When Sn2GeSiO8 (C2) is calculated with PBEsol, the enthalpy of formation is -1.82 eV/atom. When monoclinic ordered GaSe0.5S0.5 (No. 12) is calculated with r²SCAN+D3(BJ), the average interlayer spacing is 7.895 Å. When tetragonal zirconia(100) surface (5.3 Å thin film) is calculated with LDA, the ionisation energy is 4.88 eV. When orthorhombic PdIrSi2(100) surface (No. 31) (7.0 Å thin film) is calculated with r2SCAN (remark: doubtful: it includes the strain energy of another functional's geometry), the surface energy γ is 1.99 J m-2. When neutral Ti_Sr in cubic strontium titanate (40 atoms per supercell) is calculated with PBEsol+U, the total magnetic moment per cell is 2 Bohr magnetons and the maximum local spin moment is 1.845 Bohr magnetons. We ran revPBE+D3(BJ) on a freestanding sheet of AsPTe3 and found that its EA is 4.00 eV. We ran SevenNet-0 (machine-learned potential) on neutral V_As in trigonal Ge2As2Te5 (No. 164) (36 atoms per supercell, pure elements as reference) (remark: doubtful: it includes the strain energy of another functional's geometry) and found that its energy of formation is 0.30 eV. When neutral O_i in monoclinic ordered Ge0.25Si0.75O2 (No. 5) (24 atoms per supercell, pure elements as reference) is calculated with r2SCAN, the energy of formation is 2.04 eV.